Relaxed structures from a DFT study of an O vacancy near the interface of HfO2/SiO2 on Si(001) (model 2)

They can include metastable forms and reference structures, such as a clean host or a free molecule. Learned potentials proposed many of the starting structures, and made any amorphous part.

A periodic cell (H8Hf66O259Si244), relaxed in HSE06:
577
Lattice="10.8885 10.8885 0 -10.8885 10.8885 0 -0.2638 -0.329 39.0348" pbc="T T T"
O -2.936 7.982 0.206
O 7.958 7.983 0.205
O 2.736 8.069 0.281
O 2.73 18.954 0.283
O -8.211 13.472 0.375
O 2.677 13.462 0.368
Si 1.645 6.898 0.617
Si -1.872 9.176 0.561
Si 9.03 9.168 0.567
Si 7.391 12.517 0.645
Si 1.648 17.776 0.62
Si -1.896 3.442 0.746
Si -4.052 6.88 0.675
Si 6.837 6.883 0.671
Si -7.05 9.183 0.75
Si 3.842 9.188 0.75
Si -9.298 12.318 0.747
Si 1.584 12.311 0.735
Si -3.53 12.516 0.654
Si -1.914 14.326 0.742
Si -7.136 14.608 0.824
Si 3.756 14.597 0.812
Si -0.117 8.028 1.749
Si -0.113 18.905 1.756
Si -2.859 5.242 1.913
Si -5.419 13.407 1.87
Si 5.481 13.4 1.854
Si -2.865 16.129 1.914
Si -0.105 2.528 1.977
Si 2.671 10.726 2.046
Si -2.798 10.755 2.048
Si 8.099 10.752 2.046
Si -0.111 13.415 1.964
Si 2.615 5.315 2.086
Si -5.523 8.026 2.086
Si 5.368 8.029 2.084
Si -8.214 10.724 2.05
Si 2.623 16.193 2.081
Si -1.425 6.635 3.203
Si -1.427 17.518 3.205
Si 1.216 9.342 3.266
Si -6.79 12.085 3.317
Si 4.102 12.086 3.307
Si -4.193 14.807 3.327
Si 1.209 14.824 3.347
Si 6.7 14.802 3.319
Si 1.218 20.227 3.268
Si 1.211 3.94 3.356
Si 4.024 6.629 3.411
Si -4.191 9.428 3.4
Si 6.701 9.429 3.398
Si -1.367 12.031 3.389
Si 9.525 12.029 3.393
Si 4.025 17.512 3.41
Si -2.774 7.996 4.63
Si -8.219 13.456 4.638
Si 2.671 13.455 4.631
Si -2.774 18.885 4.63
Si -0.129 5.31 4.683
Si 2.602 8.011 4.663
Si -0.047 10.674 4.732
Si -2.789 13.439 4.66
Si 8.099 13.438 4.659
Si -5.523 16.137 4.733
Si 5.369 16.132 4.728
Si -0.128 16.193 4.681
Si 2.603 18.895 4.664
Si -0.045 21.559 4.734
Si -5.539 10.747 4.766
Si 5.35 10.748 4.761
Si -1.461 3.922 6.037
Si -4.139 6.637 6.016
Si 1.264 6.644 6.032
Si 3.961 9.359 6.049
Si -9.559 12.074 6.018
Si 1.331 12.075 6.015
Si -1.46 14.81 6.037
Si -4.14 17.528 6.018
Si 1.264 17.53 6.031
Si -1.44 9.332 6.055
Si -6.927 9.357 6.05
Si -4.144 12.107 6.06
Si 6.743 12.106 6.059
Si -6.898 14.795 6.068
Si 3.991 14.793 6.064
Si -1.44 20.219 6.056
Si -0.059 2.549 7.358
Si -2.81 5.282 7.402
Si 2.625 5.288 7.398
Si -5.534 7.983 7.371
Si -0.079 7.983 7.415
Si 5.353 7.985 7.372
Si -8.252 10.722 7.423
Si -2.804 10.717 7.398
Si 2.636 10.723 7.421
Si 8.084 10.716 7.398
Si -0.058 13.437 7.357
Si -5.507 13.454 7.42
Si 5.381 13.453 7.419
Si -2.809 16.17 7.401
Si 2.626 16.175 7.396
Si -0.078 18.869 7.416
Si 1.274 3.914 8.742
Si -4.173 9.336 8.735
Si 6.715 9.337 8.735
Si -6.867 12.075 8.748
Si -1.427 12.088 8.73
Si 4.021 12.075 8.748
Si 9.461 12.088 8.73
Si 1.275 14.802 8.741
Si -1.447 6.626 8.76
Si 3.994 6.642 8.763
Si 1.271 9.353 8.772
Si -4.154 14.826 8.784
Si 6.733 14.826 8.783
Si -1.447 17.513 8.761
Si 3.994 17.529 8.762
Si 1.271 20.24 8.772
Si -0.102 5.255 10.108
Si -2.812 7.984 10.111
Si 2.64 8.007 10.144
Si -5.522 10.697 10.089
Si -0.129 10.691 10.103
Si 5.366 10.698 10.089
Si -8.224 13.451 10.078
Si -2.745 13.474 10.117
Si 2.664 13.451 10.078
Si 8.142 13.475 10.116
Si -0.101 16.143 10.108
Si -5.534 16.177 10.134
Si 5.354 16.177 10.134
Si -2.813 18.871 10.111
Si 2.641 18.895 10.144
Si -0.129 21.579 10.102
Si -9.621 12.075 11.357
Si -4.122 12.062 11.378
Si 1.267 12.075 11.358
Si 6.766 12.062 11.377
Si -4.159 6.64 11.493
Si 1.232 6.623 11.452
Si -1.49 9.34 11.503
Si -6.866 9.374 11.501
Si 4.022 9.374 11.501
Si -6.872 14.788 11.479
Si 4.016 14.788 11.479
Si -4.159 17.527 11.493
Si 1.233 17.511 11.451
Si -1.49 20.228 11.502
Si -1.412 3.941 11.555
Si -1.412 14.829 11.556
Si 0.025 2.514 12.804
Si 2.604 5.271 12.783
Si -2.855 10.744 12.835
Si 8.033 10.745 12.832
Si -8.302 10.773 12.753
Si 2.586 10.773 12.753
Si -5.44 13.384 12.754
Si 0.024 13.402 12.806
Si 5.449 13.384 12.753
Si 2.604 16.16 12.783
Si -2.838 5.297 12.917
Si -0.146 7.944 12.851
Si -5.468 8.033 12.867
Si 5.42 8.032 12.866
Si -2.838 16.183 12.918
Si -0.146 18.832 12.85
Si -1.396 1.182 14.106
Si 4.002 6.623 14.09
Si 1.262 9.36 14.082
Si -6.916 12.137 14.076
Si -1.396 12.07 14.109
Si 3.973 12.137 14.075
Si 4.003 17.511 14.089
Si 1.261 20.247 14.082
Si 1.38 3.843 14.221
Si -4.154 14.699 14.229
Si 1.381 14.731 14.221
Si 6.734 14.701 14.226
Si -1.542 6.69 14.347
Si -4.224 9.48 14.311
Si 6.665 9.479 14.307
Si -1.54 17.577 14.347
Si -5.926 15.779 15.303
Si 4.963 15.78 15.302
Si -0.344 4.929 15.366
Si -8.084 8.169 15.361
Si 2.805 8.17 15.363
Si -0.236 10.536 15.428
Si -7.494 13.997 15.413
Si 3.396 13.997 15.411
Si -0.344 15.816 15.368
Si -0.238 21.424 15.426
Si -2.504 2.662 15.534
Si -6.014 10.539 15.529
Si 4.877 10.538 15.526
Si -2.505 13.548 15.539
Si -2.605 8.462 15.687
Si 8.283 8.461 15.682
O -1.459 3.861 15.893
O -7.018 9.295 15.887
O 3.872 9.296 15.886
O -1.46 14.748 15.895
O -1.354 9.467 15.999
O -1.356 20.355 15.995
O 2.08 7.48 16.645
H -10.477 11.169 16.605
H 0.414 11.17 16.606
O 2.08 18.363 16.641
H 5.268 5.242 16.719
O 0.446 5.351 16.704
H 5.269 16.13 16.718
O 0.447 16.234 16.706
O -2.834 12.785 16.941
O 8.054 12.786 16.934
O -5.835 11.285 16.976
O 5.057 11.285 16.973
O -7.097 13.59 16.982
O 3.795 13.591 16.98
O -3.32 8.324 17.174
O 7.566 8.322 17.167
Si 1.186 6.481 17.523
Si 1.185 17.368 17.522
Si -6.243 12.565 17.897
Si 4.65 12.564 17.893
O 0.016 7.348 18.215
O 0.015 18.238 18.209
Si -3.282 12.344 18.437
Si 7.61 12.343 18.43
O 2.132 5.633 18.533
O -3.314 10.707 18.503
O 7.576 10.706 18.493
O 2.127 16.524 18.539
Si -3.314 9.096 18.607
Si 7.576 9.096 18.598
O -4.807 12.946 18.588
O 6.085 12.945 18.586
O -6.996 7.423 19.079
O 3.909 7.409 19.079
O -7.298 12.37 19.14
O 3.593 12.366 19.134
O -2.006 8.592 19.431
O 4.135 9.943 19.392
O -6.744 9.954 19.398
O -2.006 19.48 19.421
O -2.241 2.022 19.542
O -4.573 8.538 19.496
O 6.318 8.539 19.491
Si -0.55 7.893 19.61
O -2.249 12.914 19.552
Si -0.552 18.78 19.604
Si 3.072 6.174 19.713
Si 3.064 17.072 19.717
Si -6.146 8.541 19.874
Si 4.747 8.537 19.871
Si -7.261 11.213 20.236
Si 3.622 11.206 20.228
O 4.163 5.145 20.268
O 0.565 8.77 20.309
O 4.167 16.052 20.265
O 0.561 19.658 20.304
O -0.424 3.794 20.571
O -0.933 6.593 20.568
O -0.426 14.68 20.584
O -0.937 17.478 20.56
Si -1.244 2.39 20.803
O -4.115 5.792 20.785
Si -1.248 13.277 20.813
O -4.124 16.672 20.777
O 2.021 6.566 20.911
O 2.212 10.771 20.945
O 2.011 17.455 20.919
O -0.159 1.148 20.995
O -8.669 10.77 20.954
O -0.168 12.029 21
Si -5.484 15.984 21.301
Si 5.407 15.998 21.3
O -6.655 8.367 21.422
O 4.243 8.37 21.422
O -6.306 11.563 21.475
O 4.571 11.551 21.473
Hf -2.634 6.704 21.701
Hf 1.957 8.503 21.726
O 6.974 10.462 21.73
O -5.33 14.44 21.701
O 5.562 14.449 21.684
Hf -2.642 17.59 21.688
Hf 1.945 19.398 21.731
Hf 0.241 5.23 21.826
O -3.904 10.475 21.772
Hf 0.233 16.13 21.831
Si -9.88 11.433 21.925
Si 1.006 11.428 21.922
O -2.115 2.439 22.177
O -2.114 13.325 22.191
O -1.801 19.532 22.245
O -1.8 8.654 22.275
Si -5.223 11.095 22.537
Si 5.677 11.098 22.515
O -4.083 7.942 22.636
O 6.812 7.947 22.643
Si -3.216 9.34 22.71
Si 7.682 9.35 22.682
O -10.221 10.018 22.695
O 0.681 10.013 22.701
O -1.692 5.436 22.8
O -5.822 5.749 22.809
O 5.072 5.746 22.811
O -1.706 16.333 22.799
O -9.234 12.469 22.933
O 1.646 12.473 22.927
O 0.579 7.353 22.979
O 0.557 18.252 22.993
O -0.005 3.71 23.074
O 2.032 5.014 23.132
O -0.015 14.616 23.086
O 2.02 15.916 23.147
O -7.983 8.181 23.529
O 2.921 8.177 23.529
O -4.848 12.362 23.492
O 6.057 12.369 23.455
Hf -5.978 7.722 23.633
Hf 4.92 7.712 23.639
Hf -5.501 14.422 23.64
Hf 5.404 14.411 23.621
O -5.549 9.954 23.666
O 5.38 9.973 23.676
Hf -1.776 3.322 23.919
Hf -1.782 14.213 23.931
Hf -0.495 8.842 24.043
Hf -0.536 19.754 24.033
Hf 1.618 3.188 24.136
O -2.847 9.99 24.145
O 8.104 10.041 24.081
Hf 1.61 14.077 24.128
O -3.691 3.977 24.273
O -7.211 13.685 24.342
O 3.673 13.696 24.32
O -3.699 14.862 24.29
Hf 1.963 6.551 24.475
Hf 1.95 17.455 24.485
O -1.922 7.7 24.966
O -1.943 18.614 24.989
O -0.131 2.408 25.218
O 3.822 6.535 25.179
Hf 6.67 11.267 25.227
O -0.129 13.305 25.217
O 3.805 17.454 25.203
O -4.742 7.495 25.277
O 6.14 7.509 25.297
Hf -4.206 11.289 25.251
O -2.617 12.743 25.275
O 8.259 12.74 25.26
O 0.65 5.215 25.358
O 0.058 10.234 25.438
O 0.638 16.131 25.38
O 0.048 21.146 25.417
O 0.662 7.812 25.613
O 0.648 18.731 25.639
O -1.798 4.47 25.906
O -5.675 15.243 25.883
O 5.22 15.26 25.853
O -1.798 15.372 25.924
Hf -0.914 6.319 26.123
O 5.82 12.848 26.113
O 2.043 14.237 26.146
Hf -0.932 17.232 26.136
O 2.045 3.341 26.151
O -5.054 12.837 26.194
Hf -1.099 0.833 26.289
Hf -1.071 11.717 26.301
Hf -3.715 3.585 26.397
Hf -3.364 8.557 26.405
O -5.172 10.014 26.428
Hf 3.924 13.641 26.416
Hf -3.721 14.489 26.412
Hf 7.489 8.556 26.458
O 5.699 10.033 26.453
O 8.197 10.482 26.541
Hf -6.984 13.595 26.463
O -2.671 10.495 26.57
Hf -5.71 6.288 26.765
Hf 5.161 6.274 26.773
Hf 0.226 3.684 27.034
Hf 0.224 14.605 27.033
Hf -9.72 9.428 27.138
O 3.1 8.764 27.222
Hf 1.206 9.404 27.181
O -7.584 11.806 27.214
O -7.831 8.809 27.3
O 3.354 11.878 27.278
O -4.046 5.212 27.532
O -1.911 7.552 27.462
O -1.91 18.464 27.491
O -4.051 16.112 27.551
O -1.174 2.316 27.686
O -1.133 13.206 27.691
O -4.592 7.765 27.814
O 0.028 0.032 27.886
O -0.196 5.517 27.867
O 6.275 7.749 27.851
O 0.088 10.946 27.888
O -0.194 16.45 27.881
Hf -6.372 10.129 28.119
Hf 4.471 10.11 28.149
O 3.816 6.149 28.25
O -3.609 13.702 28.322
O 7.21 13.66 28.31
O 3.882 14.414 28.321
O 3.834 17.117 28.266
O -7.065 14.301 28.365
O 1.114 2.652 28.514
O 0.751 7.968 28.473
O 1.123 13.628 28.543
O 0.762 18.962 28.544
O -4.396 10.109 29.066
O 6.43 10.097 29.082
O 2.315 9.999 29.185
Hf -8.052 12.614 29.201
Hf 2.915 12.812 29.182
Hf -0.968 7.092 29.285
Hf -8.15 7.735 29.295
Hf 2.716 7.664 29.273
O -8.486 10.273 29.265
O -6.199 11.781 29.305
Hf -0.962 18.017 29.308
Hf -0.417 1.357 29.457
Hf -3.736 4.473 29.523
O 4.587 11.707 29.461
Hf -4.236 12.157 29.543
Hf -0.346 12.262 29.453
Hf -3.728 15.385 29.549
O -6.414 8.632 29.635
O 4.444 8.578 29.641
Hf 6.586 12.135 29.595
O -2.239 11.641 29.663
O 8.588 11.604 29.662
O -2.035 5.433 29.753
Hf -4.459 8.134 29.849
O -2.027 16.345 29.793
Hf 6.384 8.106 29.89
Hf 4.089 4.691 30.019
O -4.957 6.029 29.98
O 5.899 6.004 30.007
Hf 4.131 15.694 30.022
O -2.325 8.418 30.054
O -2.356 19.297 30.09
O -5.22 14.061 30.276
O 5.629 14.083 30.269
O 2.682 5.981 30.516
O 1.532 12.132 30.489
O -9.509 12.17 30.532
O 2.694 16.946 30.517
O -0.359 10.463 30.808
O 2.9 14.18 30.818
O -0.376 21.336 30.828
O 2.894 3.182 30.854
O -0.462 2.864 31.033
O -0.189 6.447 31.013
O -0.382 13.73 31.044
O -0.146 17.342 31.009
O 1.834 8.202 31.095
Hf 1.655 10.176 31.175
Hf -2.339 10.284 31.243
O 1.933 19.185 31.162
Hf -9.189 10.271 31.268
Hf 8.544 10.274 31.264
O -3.075 3.814 31.378
O -3.037 14.662 31.394
O -3.887 11.976 31.5
O 6.993 12.002 31.524
Hf -1.228 4.729 31.587
O -4.08 9.154 31.65
Hf -1.174 15.602 31.581
O 6.767 9.166 31.681
O -7.423 10.825 31.929
Hf 1.315 2.726 32.03
Hf 1.39 13.615 32.028
O 3.381 10.368 32.08
O -5.954 15.575 32.15
O 4.94 15.666 32.135
Hf 1.533 6.519 32.26
Hf -4.729 13.709 32.306
Hf 6.12 13.764 32.322
Hf 1.554 17.444 32.268
O 0.755 4.591 32.478
O 0.808 15.477 32.479
O 5.369 7.396 32.617
O -5.559 7.468 32.623
O 1.15 11.643 32.914
O 4.67 12.5 32.889
O -9.744 11.632 32.963
Si 6.171 8.716 33.133
Si -4.747 8.798 33.104
Si -6.44 11.413 33.122
Si -6.153 6.04 33.169
Si 4.735 5.972 33.156
O -2.038 10.345 33.217
O 8.838 10.321 33.242
O -1.909 5.382 33.306
Si 4.191 11.023 33.297
O -1.878 16.245 33.288
O 3.171 6.205 33.351
O 3.166 17.125 33.38
O 0.573 7.58 33.618
O -5.611 10.042 33.614
O 0.545 18.453 33.624
O 5.307 9.929 33.757
O 7.388 8.405 34.164
O -3.548 8.484 34.163
O -4.441 14.132 34.191
O 6.539 14.227 34.184
O 1.553 2.682 34.364
O -7.527 11.58 34.425
Si 1.68 11.817 34.434
Si -9.082 11.893 34.423
O 1.604 13.513 34.396
O 5.607 5.724 34.482
O -5.279 5.786 34.49
Si -2.369 9.548 34.589
Si 8.527 9.511 34.606
O 3.16 11.23 34.574
Si -1.674 5.158 34.874
Si -1.656 16.004 34.855
O -0.727 3.832 35.039
O -0.684 14.694 35.005
Si 0.011 7.647 35.111
Si 0 18.51 35.123
Si -4.512 4.557 35.205
O -1.006 8.905 35.209
Si -4.532 15.378 35.202
O -0.994 19.783 35.241
Si 0.777 3.591 35.539
O -0.885 6.377 35.548
Si 0.811 14.452 35.541
O -0.909 17.239 35.549
O 0.758 11.294 35.639
O -3.038 4.984 35.707
O -9.893 11.284 35.671
O -3.031 15.766 35.655
O 1.601 4.928 35.784
O -2.985 10.42 35.827
O 7.875 10.355 35.843
O 1.624 15.794 35.787
O 1.3 7.558 36.133
O 1.291 18.418 36.136
O -5.429 15.141 36.519
O 5.457 15.158 36.499
Si 1.91 6.187 36.769
Si 1.915 17.057 36.775
O 0.745 2.661 36.858
O 0.74 13.55 36.875
O -1.276 0.989 36.993
Si 0.323 1.098 36.979
O 3.53 6.186 36.95
Si 0.241 12.011 37.008
O 3.53 17.078 36.962
O -1.355 11.964 37.119
Si 8.397 10.844 37.287
Si -2.539 10.87 37.307
Si 4.674 5.198 37.561
Si 4.676 16.083 37.559
O -3.761 11.572 38.134
O 7.207 11.593 38.12
O 1.138 5.897 38.179
O -1.91 9.641 38.182
O 9.015 9.633 38.192
O 1.14 16.768 38.184
O -10.002 11.347 38.342
O 0.874 11.342 38.327
H -1.777 3.476 38.391
O -5.129 6.062 38.389
O 5.762 6.073 38.378
H -1.804 14.384 38.392
O 3.945 4.139 38.511
O 3.946 15.01 38.495
H -6.689 9.444 38.572
H 4.204 9.45 38.574
